r²SCAN run on beta-Ga2O3 (C2/m), Li on Ga's site next to a vacancy of O, charge -2, on the O site with 3 Ga at 1.84 to 1.94 Å and the Ga site with 6 O at 1.94 to 2.07 Å (remark: the vacancy's electrons may be shared out unevenly) finished: atoms-in-molecules (AIM) charge of one gallium atom 3.2 Å from the defect's center = 1.89 e, q_Bader(O) averaged over 2 atoms 3.7 Å from the defect center = -1.30 e, atoms-in-molecules (AIM) charge of one gallium atom 3.7 Å from the defect's center = 2.00 e
HSE06 run on diamond cubic Si (Fd-3m), Au on Si's site next to S on Si's site, in its lowest form at each charge (remark: the spin is unsure) finished: ΔE^f (q = +1, EF = Ev, hydrostatic, ΔV/V0 = -1.5%) = 28 meV, ΔE^f (q = +1, EF = Ev, hydrostatic, ΔV/V0 = +1.5%) = -33 meV, change in defect formation energy at -2% biaxial strain in the (001) plane, most favorable orientation, charge state +1, Fermi level at the VBM = 107 meV, change in defect formation energy at +2% biaxial strain in the (001) plane, most favorable orientation, charge state +1, Fermi level at the VBM = 84 meV, E_form(ε = -1%) − E_form(ε = 0), uniaxial σ ∥ [110], q = +1, EF = EV, lowest-energy orientation = 52 meV, E_form(ε = +1%) − E_form(ε = 0), uniaxial σ ∥ [110], q = +1, EF = EV, lowest-energy orientation = -6 meV
r²SCAN + Kubo-Greenwood on PBEsol geometries run on Mo₄₈N₁₂O₄₀ in the amorphous state, melt-quenched, static structure (remark: this method missed its lab check on glasses; the true value may be far higher, owing to localization; a learned potential made the glass) finished: residual resistivity ρ0 = 381 micro-ohm cm
HSE06 run on Ga on As's site near the interface of HfO2 on GaAs(110), 1.1 Å into the GaAs from interface 1, the upper (110) face of GaAs against HfO2, at a site bonded to 3 Ga + 1 Hf (remark: one site in one model; shallow levels aren't counted) finished: q(EF = E_VBM), GaAs = 0.00 e, lowest-energy charge state with the Fermi level at the GaAs CBM = -2 e
optB88-vdW//rev-vdW-DF2 run on adsorbed Co(CO)₃(NO) splitting into adsorbed Co(CO)₃ and adsorbed NO on the Si-terminated (111) facet of CoSi₂, precovered with 2.7 N(CH₃)₂ nm⁻², surface cell area 1.12 nm² (remark: the same calculation in rev-vdW-DF2 missed its lab check on clean surfaces' barriers; the clean surface's value is doubtful; DFT didn't follow the whole path) finished: ΔEa,app (covered − clean), with gas-phase reference states = -0.57 eV
HSE06 on r²SCAN geometries run on amorphous GaZnO_x (Ga/Zn = 2/1), O atom (bonded to 2 Ga and 1 Zn; 2.55 Å from the defect) at an O vacancy (charge 0; the missing O was bonded to 2 Ga and 1 Zn; nearest metals Ga at 1.5 Å, Ga at 1.5 Å, Zn at 2.3 Å, Ga at 2.9 Å and Ga at 3.3 Å) (remark: such values missed their lab check; a learned potential made the glass) finished: ¹⁷O quadrupole coupling constant (C_Q) = 5.41 MHz
binary-encounter-Bethe (BEB) theory on G0W0 levels//ωB97X-D3(BJ) run on gaseous Mg(NEt2)(OH), name: (diethylamido)(hydroxo)magnesium (remark: not checked against measurements) finished: electron-impact ionisation rate coefficient for Maxwellian electrons at kT = 2 eV = 7.8e-16 m³/s, electron-impact ionisation rate coefficient for Maxwellian electrons at kT = 3 eV = 5e-15 m³/s, electron-impact ionisation rate coefficient for Maxwellian electrons at kT = 5 eV = 2.9e-14 m³/s, electron-impact ionisation rate coefficient for Maxwellian electrons at kT = 10 eV = 1.4e-13 m³/s
HSE06 run on InP, P–P defect pair (PIn–PIn), charge -1, spin 1/2, about C1 symmetry, nucleus: P with 3 P at 2.22 to 2.26 Å, part of the defect, 4.81 Å from the atom with the most spin (remark: this charge is never the stable one) finished: local spin population from Voronoi analysis = 0.002 electrons
rev-vdW-DF2 run on α-quartz SiO₂(0001), geminal silanol density 9.7 nm⁻², band of the antisymmetric Hf-Cl stretch of Cl bonded to Hf (2 modes per cell) at the reacting site after the step O-H* + HfCl4 → O-HfCl3* + HCl, cell area 1.4 nm² (remark: such values missed their lab check in r2SCAN+rVV10; the product may have lower forms; less sure, as it couples to atoms that were held) finished: harmonic freq. (intensity-weighted avg.) = 360 1/cm
B3LYP-D4/C-PCM run on aqueous cleavage of the Zn-O bond of Zn(OH)(H2O)2-OZn(OH)(H2O)2 (a cluster model of an oxide of In, Ga, Zn or Sn, such as IGZO or ITO) by HF with H3O⁺, 3 more waters included explicitly, 1 mol dm⁻³ etchant with its components already associated, metal first takes up the new ligand (remark: this method missed its lab check; the metal has fewer neighbors than in many solids, so may react far more easily than its film; the metal may hold too few waters; ωB97M-V's barriers on metals are below measured ones; forms with a further bridge, which can be much lower, were left out) finished: rise in G at 25 °C evaluated between the same two points as the ωB97M-V barrier = 41.8 kJ mol⁻¹
HSE06 on r²SCAN geometries run on amorphous InZnO_x (In/Zn = 1/5), O atom (bonded to 4 Zn; 3.55 Å from the defect) at an O vacancy with one H 2.7 Å away (charge -1; as H on metal; the missing O was bonded to 4 Zn; the metals nearest to the vacant site are Zn at 1.6 Å, Zn at 1.7 Å, Zn at 1.7 Å, Zn at 2.8 Å and Zn at 3.1 Å) (remark: such values missed their lab check; a learned potential made the glass; metals trap two of the electrons, and in HSE06 such forms are almost never as stable as charge +1) finished: ¹⁷O quadrupole coupling constant (C_Q) = 1.36 MHz
r²SCAN run on OZn, Zn-site Na (NaZn), charge -1, C3v symmetry, atom: the defect's Na, with 4 O as neighbours finished: single-atom spring constant k_max along the stiffest direction with all other atoms clamped = 7.17 eV/Å², on-site force constant along the intermediate principal axis (all other atoms fixed) = 7.12 eV/Å², on-site force constant along the softest direction (all other atoms fixed) = 6.39 eV/Å²
PBEsol ΔSCF on r²SCAN+rVV10 geometries run on bare monoclinic HfO2(001), surface Hf atom (bonded to 5 O, and to N of the adsorbate; 0.8 Å below the adsorbate-free surface's top heavy atom) beside intact adsorbed N2H4, coverage 0.95 per nm² (remark: its lab check passed, but had no case like this; the surface is metastable, as it has a lower form; less sure for a transition metal in a compound) finished: Hf 4f7/2 CLS relative to the substrate component = 0.16 eV
DD-PBE0 on HSE06 geometries run on HfO₄Zr (Pc), Ga–C defect pair (GaHf–CO), polar orthorhombic phase, Hf and Zr in alternate (001) planes, charge 0, spin 1/2, on the O site with 2 Hf and 1 Zr at a mean 2.11 Å, about C1 symmetry, nucleus: Ga with 3 O at 1.83 to 1.97 Å and 1 C at 1.90 Å, part of the defect, 1.9 Å from the atom with the most spin (remark: this charge is never the stable one) finished: e²qQ/h for ⁶⁹Ga = -74.4 MHz, local spin population from Voronoi analysis = 0.011 electrons
rev-vdW-DF2 run on β-Si₃N₄(0001) with 6.0 NH₂/nm² and 6.0 NH/nm², band of the N-C stretch of CH3 bonded to N (mixed with the C-C stretch of CH3 bonded to C; the 3rd highest in wavenumber of 3 such; 2 modes per cell) at the reacting site after the step N-H* + Hf(NEtMe)4 → N-Hf(NEtMe)3* + HNEtMe, cell area 1.5 nm² (remark: the product may have lower forms) finished: average interatomic distance in the bonds that stretch = 1.462 Å
HISS run on GaP, Ga-site Ag (AgGa), total spin moment of 1 μB in the -1 charge state and 0 μB in the -2 charge state (remark: such values missed their lab check) finished: reorganisation energy λ for q = -1, starting at the q = -2 equilibrium geometry = 0.15 eV, Huang–Rhys factor in charge state -1, starting from the geometry of charge state -2 = 7.5, effective phonon frequency ħΩ for charge state -1 in the -1/-2 configuration coordinate diagram = 18 meV, reorganisation energy λ for q = -2, starting at the q = -1 equilibrium geometry = 0.16 eV, Huang–Rhys factor in charge state -2, starting from the geometry of charge state -1 = 7.7, effective phonon frequency ħΩ for charge state -2 in the -1/-2 configuration coordinate diagram = 19 meV
HSE06 run on bixbyite O₃Y₂, Ca–Ca defect pair (CaY–CaY), lowest-energy configuration for each charge state (remark: not checked against measurements) finished: Ω_rel at q = 0 = 8.0 Å3, lower bound over defect orientations of the formation energy change per unit tensile biaxial strain in the (001) plane, defect charge 0 = -190 meV/%, max. slope of formation energy vs. (001) biaxial tensile strain across orientational variants of the defect, charge 0 = -15 meV/%, strain derivative of the defect formation energy for uniaxial stress along [110] (tensile strain positive), charge state 0, minimum over defect orientations = -88 meV/%, strain derivative of the defect formation energy for uniaxial stress along [110] (tensile strain positive), charge state 0, maximum over defect orientations = 25 meV/%
binary-encounter-Bethe (BEB) theory on G0W0 levels//ωB97X-D3(BJ) run on gaseous In(EtCp)Me, name: (ethylcyclopentadienyl)(methyl)indium (remark: not checked against measurements) finished: total cross section for ionization by electron impact at 50 eV = 25.7 Å², total cross section for ionization by electron impact at 70 eV = 26.8 Å², total cross section for ionization by electron impact at 100 eV = 25.8 Å², total cross section for ionization by electron impact at 200 eV = 20.3 Å², total cross section for ionization by electron impact at 500 eV = 11.9 Å², total cross section for ionization by electron impact at 1000 eV = 7.25 Å²
rev-vdW-DF2 run on reaction Ru(chd)(CO)3* → Ru(chd)(CO)2* + CO* on Al-terminated RuAl(100) precovered with 16.1 H per nm², 1.61 nm² cell, chd: 1,3-cyclohexadiene (remark: this method missed its lab check on clean surfaces' barriers; the saddle has no imaginary mode on a rigid slab; the saddle is mainly another motion than the bond's breaking) finished: reaction barrier measured from the adsorbed reactant = 0.25 eV, transition-state level on the energy profile, with the gas-phase reactant as zero = -1.83 eV, ΔEa,app (covered − clean), with gas-phase reference states = -0.91 eV
r²SCAN+rVV10 run on Si0.5Ge0.5(100), with OH on each dimer's Si and H on its Ge, on alternate sides of the row, etch step (*GeH)(*Si)2Si(OH) + HF(g) → (*GeH)(*Si)2SiF + H2O(g) (HF replacing OH), at the Si that starts bonded to O at 1.66, Si at 2.35, Si at 2.36 and Ge at 2.47 Å, whose 1.66 Å bond breaks, 1.22 nm² cell (remark: one random arrangement of the alloy) finished: change in outward dipole moment per cell from the initial surface to the transition state = 0.09 e Å, Hirshfeld (stockholder) charge of the reacting silicon atom in the activated complex = 0.17 e, Hirshfeld (stockholder) charge of the reacting oxygen atom in the activated complex = -0.16 e, Hirshfeld (stockholder) charge of the reacting fluorine atom in the activated complex = -0.26 e, Hirshfeld (stockholder) charge of the reacting hydrogen atom in the activated complex = 0.14 e, change in outward dipole moment per cell after the reaction step and removal of any gaseous product, relative to the surface before the step = -0.13 e Å
HSE06 run on GaN, vacancy–Si defect pair (VGa–SiGa), total spin moment of 2 μB in the 0 charge state and 1 μB in the -1 charge state (remark: the spin is unsure; such values missed their lab check) finished: reorganisation energy λ for q = 0, starting at the q = -1 equilibrium geometry = 0.52 eV, Huang–Rhys factor in charge state 0, starting from the geometry of charge state -1 = 12, effective phonon frequency ħΩ for charge state 0 in the 0/-1 configuration coordinate diagram = 35 meV, reorganisation energy λ for q = -1, starting at the q = 0 equilibrium geometry = 0.56 eV, Huang–Rhys factor in charge state -1, starting from the geometry of charge state 0 = 13, effective phonon frequency ħΩ for charge state -1 in the 0/-1 configuration coordinate diagram = 38 meV
HSE06 run on θ-Al₂O₃ (C2/m), O-site F (FO), on O bonded to 3 Al at 1.79 Å on average, magnetization 1 μB per cell at charge 0 and 0 μB per cell at charge -1, not the lowest-energy form at charge -1 (remark: one charge is never the lowest (negative U); such barriers missed their lab check, and real ones can be far lower) finished: ΔEb for electron capture, q = 0 (classical, from potential energy curves along the configuration coordinate) = 0.15 eV, activation barrier for capture of an electron at charge 0, Marcus model = 0.14 eV, activation barrier for capture of a hole at charge -1, Marcus model = 2.49 eV
r²SCAN-D4/SMD//B3LYP-D4 run on In-N bond breaking by HCl(aq) in InN modeled as an InF₂(H₂O)-NHIn(OH)₂(H₂O) cluster, 3 more waters included explicitly, 1 mol dm⁻³ etchant with its components already associated, metal first takes up the new ligand (remark: this method missed its lab check; the metal has fewer neighbors than in many solids, so may react far more easily than its film; the metal may hold too few waters; ωB97M-V's barriers on metals are below measured ones; forms with a further bridge, which can be much lower, were left out) finished: maximum Gibbs energy rise from the reactants or any minimum to a later transition state at 25 °C = 68.4 kJ mol⁻¹, per-bond log10 TST rate (rate in s⁻¹) for 1 M preassociated etchant at T = 25 °C = 0.8
r²SCAN run on interstitial H near the interface of amorphous La2O3 on amorphous HfO2, 3.8 Å into the amorphous HfO2 from interface 1, bonded to 1 O at charge +1, bonded to 2 Hf + 2 La at charge -1 (remark: one site in one model; its depth differs with its charge; the same calculation in HSE06 missed its lab check) finished: ε(+1/-1) − E_VBM, a-La₂O₃ = 2.33 eV
HSE06-D3(BJ)//r²SCAN+rVV10 run on α-AlF₃(011̄2) at its sixfold-coordinated site, reaction AlH2* + F* → Al vacancy + AlH2F(g) at a top Al atom (originally bonded to 6 F), 1.92 nm² surface cell (remark: not checked against measurements) finished: energy required for desorption of the etch product = 4.57 eV
LAK with a full core hole on r²SCAN geometries run on amorphous 2:3:1 indium-gallium-zinc oxide, O atom (neighbours Ga at 1.90 Å (which has 5 O), Ga at 1.98 Å (4 O), In at 2.11 Å (5 O), Zn at 2.20 Å (5 O); 2.47 Å from the defect) at an O vacancy (charge 0; the missing O was bonded to 2 In and 2 Ga; nearest metals Ga at 1.6 Å, In at 1.8 Å, In at 2.5 Å, Ga at 2.8 Å and Zn at 2.9 Å) (remark: such values missed their lab check; a learned potential made the glass) finished: O K-edge XANES onset shift (same atom, with defect minus without) = -0.50 eV, O K-edge NEXAFS centroid shift referenced to the same atom without the defect = -0.51 eV
LAK ΔSCF on r²SCAN geometries run on amorphous InGaO_x (In/Ga = 1/1), O atom (of those within 4 Å) whose 1s level changes most at interstitial H (charge -1) (remark: not checked against measurements; a learned potential made the glass; without the cell's charged background, about 0.2 eV higher per unit of positive charge; some sites include a lasting rearrangement of the glass; most sites probably have a lower form) finished: mean O 1s core-level binding-energy shift over 32 sites (relative to the O mean in the defect-free film) = -0.19 eV, O 1s core-level binding energy shift relative to the O average in the defect-free film (minimum over 32 sites) = -0.81 eV, O 1s BE shift vs. the defect-free film's O mean (highest of 32 sites) = 0.59 eV, average O 1s chemical shift for oxygen bonded to 3 Ga (3 sites, relative to the mean oxygen binding energy in the defect-free film) = 0.23 eV, chemical shift of the O 1s binding energy with respect to its average in the defect-free film, averaged over the 7 O atoms bound to 2 In and 1 Ga = -0.39 eV, chemical shift of the O 1s binding energy with respect to its average in the defect-free film, averaged over the 4 O atoms bound to 2 In and 2 Ga = 0.09 eV
HSE06 on r²SCAN geometries run on AlN (P6₃mc), substitutional S on the N site at a perfect basal ⟨a⟩ screw dislocation, Burgers vector 1/3⟨11-20⟩, line along ⟨11-20⟩, core structure: shuffle set, in the middle of a six-membered ring, one defect per 12.4 Å of line (remark: the same calculation in r2SCAN missed its lab check in Si) finished: segregation energy to the dislocation for charge state +1, sign chosen so that positive means attraction = 1.23 eV
r²SCAN+rVV10//rev-vdW-DF2 run on step from cyclo[C(CH₂CH₂)CHCHCHCH]* and O* (initial state) to cyclo[C(CH₂CH)CHCHCHCH]* and OH* (final state) on the Ir(100) facet (remark: the same calculation in rev-vdW-DF2 missed its lab check; a lower minimum lies just before the saddle) finished: Ea relative to separately adsorbed reactants = 0.64 eV
ωB97M-V//ωB97X-D3(BJ) run on gas-phase formation of Ta(OH)₃I₂ and HI from Ta(OH)₂I₃ and H₂O by protonolysis (remark: this method missed its lab check on activation energies) finished: enthalpy of the singlet transition state for step 2 of 2 relative to the separated reactants at 298 K = -22.9 kJ mol⁻¹
r²SCAN+rVV10//rev-vdW-DF2 run on reaction Cu(dmap)2* → Cu(dmap)* + dmap* on Al-terminated θ-CuAl2(001) precovered with 2.7 CH3CH(CH2)CH3 per nm², 1.83 nm² cell, dmap: 1-dimethylamino-2-propoxide (remark: the same calculation in rev-vdW-DF2 missed its lab check on clean surfaces' barriers; the surface itself rearranges; the layer rearranges into a higher form than its reference, and a lower one may exist; the search may have missed a lower arrangement of the layer; any barrier to entering the layer is left out) finished: transition-state level on the energy profile, with the gas-phase reactant as zero = -4.60 eV
PBEsol on r²SCAN geometries run on C₂SiTi₃ (P6₃/mmc), Cd in an interstitial position (Cdᵢ) (remark: not checked against measurements; it pushes an atom of Si off its site) finished: E_sol(Cd) vs. bulk Cd = 2.36 eV